{"compound": "CNH adsorbed on Si-terminated tetragonal WSi2(112)", "method": "optB88-vdW//rev-vdW-DF2", "remark": "the same calculation in rev-vdW-DF2 missed its lab check; the surface itself rearranges", "formation energy (against CH4(g), NH3(g) and H2(g)) [eV]": 1.88}
{"compound": "amorphous InGaZnO4 (cooled at 270 K/ps)", "system": "O atom (neighbours Zn at 1.90 Å (which has 4 O), Zn at 1.97 Å (4 O), Zn at 2.01 Å (4 O), In at 2.27 Å (6 O)), defect-free, quenched sample 3", "method": "HSE06 ΔSCF on r2SCAN geometries", "remark": "not checked against measurements; a learned potential made the glass", "core-level O 1s binding-energy shift (relative to its element's mean in the defect-free film) [eV]": 0.20}
{"compound": "monoclinic LaPt2Ge2", "space_group": "P21/c", "system": "r2SCAN structure, axes b < c < a", "method": "PBEsol + Boltzmann transport with a constant mean free path", "remark": "the same calculation in r2SCAN missed its lab check; so anisotropic that a polycrystal's value can lie far from the mean", "ordinary weak-field Hall coefficient at 295 K (negative if electron-like) (averaged over directions) [×10⁻¹⁰ m³/C]": 0.851}
{"compound": "amorphous Si3N4 surface with 4.3 NH2 nm⁻² and 4.3 NH nm⁻²", "system": "reaction Ru(chd)(CO)3 → Ru(chd)(CO)2* + CO (Ru(chd)(CO)3 = tricarbonyl(1,3-cyclohexadiene)ruthenium) at a full inhibitor layer of acetylacetone (enol) (bound by Hacac + NH2* → C5H7O2* + NH3; 3.4 per nm²), 1.16 nm² cell", "method": "HSE06-D3(BJ)//r2SCAN+rVV10", "remark": "not checked against measurements; from a constrained structure, not a true saddle; its edge-sharing tetrahedra may be unusually reactive; one patch of a glass that a learned potential made; the slab has a lower form", "transition-state energy (relative to the separated reactants) [eV]": 5.10, "activation barrier (from the adsorbed state) [eV]": 5.72, "shift of the transition-state energy by the inhibitor (inhibited less uninhibited surface, each at its best site) [eV]": 4.30}
{"compound": "free-standing SnO2 in the rutile structure (P42/mnm, (101) slab, thickness = 6 cation layers)", "system": "at -2% biaxial strain, bare", "method": "PBEsol on r2SCAN+rVV10 geometries", "remark": "not checked against measurements", "surface energy (mean of both faces, relative to the equally strained crystal) [J/m²]": 1.5, "energy relative to the bulk rutile (P42/mnm) phase without strain [meV per cation]": 446.0, "energy of the equally strained crystal that it was cut from relative to the bulk rutile (P42/mnm) phase without strain [meV per cation]": 40.7, "magnitude of the difference between its faces' vacuum levels [eV]": 0.00}
{"compound": "P at the Σ3 (112)[1-10] symmetric tilt grain boundary in fcc Ir", "system": "interstitial, 1.38 solute atoms per nm²", "method": "r2SCAN + Landauer transport", "remark": "this method missed its lab check on pure metals' clean boundaries; may not be converged", "specific resistance added to the clean boundary's [fΩ m²]": -0.060, "specific resistance [fΩ m²]": 0.515, "mean electron reflection probability [%]": 50.6, "Landauer conductance per area [×10¹⁵ S/m²]": 0.9834}
{"compound": "gas-phase reaction Mg(dmp)2 → Mg(dmp) + dmp", "system": "dmp: 3-dimethylaminopropyl", "method": "a collision-limit estimate on ωB97M-V//PBE0-D3(BJ)", "remark": "not checked against measurements", "log10 of an upper bound on the high-pressure rate constant in s⁻¹ (200 °C)": -15.4, "log10 of an upper bound on the high-pressure rate constant in s⁻¹ (300 °C)": -8.9, "log10 of an upper bound on the high-pressure rate constant in s⁻¹ (400 °C)": -4.4}
{"compound": "bare W(110) surface", "system": "reaction HfCl4 → HfCl3* + Cl* (dissociative adsorption), 1.13 nm² cell", "method": "transition-state theory on r2SCAN+rVV10", "remark": "this method missed its lab check on barriers; a lower path may exist", "log10 of the rate constant of crossing the barrier in s⁻¹ (from the adsorbed state, 100 °C)": 11.3, "log10 of the rate constant of crossing the barrier in s⁻¹ (from the adsorbed state, 200 °C)": 11.5, "log10 of the rate constant of crossing the barrier in s⁻¹ (from the adsorbed state, 300 °C)": 11.6, "log10 of the rate constant of crossing the barrier in s⁻¹ (from the adsorbed state, 400 °C)": 11.7}
{"compound": "hexagonal Zr5Pb3Te", "space_group": "P63/mcm", "method": "DFT-r2SCAN", "lattice constant a [Å]": 8.843, "lattice constant c [Å]": 6.197}
{"compound": "R-stacked bilayer of trigonal prismatic WS2 with the top-layer anions directly above the bottom-layer metal atoms", "system": "under a vertical pressure of 4 GPa, sites lettered from the bottom, anions in capitals", "method": "HSE06-D3(BJ) on r2SCAN+rVV10 geometries", "remark": "not checked against measurements", "electrostatic potential step (vacuum above minus below) [mV]": -98.2}
{"compound": "reaction Ru(acac)2(CO)2* → Ru(CH3C(O)CHC(CH2)O)(acac)(CO)2* + H* on Ru(0001) precovered with 7.5 H per nm²", "system": "1.59 nm² cell, acac: acetylacetonate", "method": "harmonic transition-state theory on r2SCAN+rVV10//rev-vdW-DF2", "remark": "the same calculation in rev-vdW-DF2 missed its lab check on clean surfaces' barriers; any barrier to entering the layer is left out; may be too fast, as any rise to the separated fragments isn't counted", "log10 of the reaction probability per collision from the gas (300 °C, if the layer doesn't block it)": 0.0}
{"compound": "Si36N22C28H54 model of a-SiCN:H at 39 at% H", "system": "one CO molecule, at one cell's lowest site, centred 2.79 Å from the nearest atom of the undisturbed glass, closest contact C to H 2.69 Å", "method": "r2SCAN+rVV10", "remark": "not checked against measurements; the glass is a bond-switching model; for the intact gas, which may also react with the glass", "solution energy (from the free gas, negative if bound) [eV]": -0.28, "zero-point correction to the solution energy [eV]": 0.02}